DFT results

DD-PBE0 on HSE06 geometries gives a complex of C at the O position and La at the Zr position (CO–LaZr) in m-zirconium oxide (charge 0, spin 1/2, on the O site with 4 Zr at a mean 2.21 Å, about C1 symmetry, nucleus: Zr with 6 O at 2.02 to 2.39 Å and 1 C at 2.15 Å, 2.15 Å from the atom with the most spin) (remark: the isotropic part is numerically unsure by about 3 MHz; the isotropic part lacks core polarization) an a_iso(⁹¹Zr) of 9.81 MHz.